First-principles data

- CNpO5 (#44): r2SCAN+rVV10 maximum spin moment within an atomic sphere 0.77 μ_B
- MnMoV4 (#123): r2SCAN maximum spin moment within an atomic sphere 2.16 μ_B
- C3Ga3Mn2Sc4 (#15): r2SCAN maximum spin moment within an atomic sphere 2.53 μ_B, energy of the lowest competing magnetic order relative to the lowest altermagnetic order -230 meV per magnetic atom
- AlIr4Mn3 (#47): r2SCAN maximum spin moment within an atomic sphere 3.79 μ_B